Calculated properties

TiReS4 (P-6m2), at 2 GPa / r2SCAN+rVV10 / density of states within about 0.2 eV of the Fermi energy 0.478 states/eV per atom / spin polarization near E$_{F}$ 69.56 % / maximum local spin moment 0.610 μB
ditantalum silicide (Ta$_{2}$Si) (#140), at the lattice parameters of Ta$_{2}$Co / GGA-PBE / density of states within about 0.2 eV of the Fermi energy 0.549 states/eV per atom
CGeSn$_{2}$ (#115) / GGA-PBEsol / density of states within about 0.2 eV of the Fermi energy 0.180 states/eV per atom / mean Fermi velocity ⟨v$_{F}$⟩ 3.767 10⁵ m/s
titanium nitride (TiN) / GGA-PBE / density of states within about 0.2 eV of the Fermi energy 0.426 states/eV per atom / mean Fermi velocity ⟨v$_{F}$⟩ 6.998 10⁵ m/s
CsCl-type ruthenium aluminide, [001] axis strained uniaxially by +1.6% / GGA-PBEsol / density of states within about 0.2 eV of the Fermi energy 0.782 states/eV per atom / mean Fermi velocity ⟨v$_{F}$⟩ 5.613 10⁵ m/s / strain energy E$_{s}$ 2.464 meV per atom / uniaxial tensile stress (negative in compression) 3.797 GPa
PdAgCuIn (P3m1) / DFT-LDA / density of states within about 0.2 eV of the Fermi energy 0.374 states/eV per atom
Co$_{6}$TaW (#187), [11$\bar{2}$0] axis strained uniaxially by +2.4% / optB88-vdW / density of states within about 0.2 eV of the Fermi energy 1.028 states/eV per atom / strain energy E$_{s}$ 6.629 meV per atom / uniaxial tensile stress (negative in compression) 7.326 GPa
As$_{2}$ScV (#166) / revPBE / density of states within about 0.2 eV of the Fermi energy 0.935 states/eV per atom / mean Fermi velocity ⟨v$_{F}$⟩ 2.050 10⁵ m/s / spin polarization near E$_{F}$ 76.87 % / maximum local spin moment 1.584 μB